DFT results

Formula & Symmetry & Method & Result \\
\hline
orthorhombic SrMn$_2$O$_4$ & Pbcm & r2SCAN+U & average Bader charge of Sr 1.60 e; average Bader charge of Mn 1.76 e; average Bader charge of O -1.28 e \\
C₄H₈AgN₃S & P2₁/m, No. 11 & r2SCAN+rVV10 & average Bader charge of Ag 0.49 e; average Bader charge of C 0.61 e; average Bader charge of N -1.36 e; average Bader charge of H 0.16 e; average Bader charge of S -0.15 e \\